Simulation summary

1. monoclinic cadmium mercury sulfide (CdHg<sub>5</sub>S<sub>6</sub>) (Pm): PBE atomic volume 27 Å^3/atom
2. rhombohedral intermetallic AgAl (R-3m), -2% uniaxial strain along [1-100]: PBEsol atomic volume 16 Å^3/atom
3. nisbite (nickel diantimonide), -1.6% biaxial strain in the (010) plane: PET-MAD-S 1.6 (machine-learned potential) (remark: without LO-TO splitting) highest optical phonon frequency at Γ 242 cm-1
4. orthorhombic BaMgS<sub>2</sub>O<sub>7</sub> (Ama2): HSE06@PBE computed E<sub>gap</sub> 2.1 eV
5. YNiBi (F-43m), on the lattice of YPtBi: r2SCAN net magnetic moment μ 0.0 μB/atom
6. orthorhombic vanadium platinum silicide (VPt<sub>2</sub>Si<sub>3</sub>) (Pmc2<sub>1</sub>), -2.4% biaxial strain in the (001) plane: PET-OMAD-S (machine-learned potential) atomic volume 14 Å^3/atom
7. trigonal NbSi<sub>5</sub>C<sub>6</sub> (P3m1): GFN1-xTB (tight binding) lowest q = 0 optical phonon frequency ν<sub>opt</sub> (minus sign if imaginary) 76.31 cm-1
8. hexagonal intermetallic Co<sub>2</sub>AgCu (P-6m2): optB88-vdW (remark: doubtful: it includes the strain energy of another functional's geometry) formation energy from the elements 0.4 eV/atom